Simulation summary

compound & symmetry & method & reaction energy for O₂ evolution [eV per molecule] & first-stage gravimetric O₂ release capacity [%] \\
\hline
Sr2HoIrO6 & C2/m & r2SCAN meta-GGA & 3.48 & 4.5 \\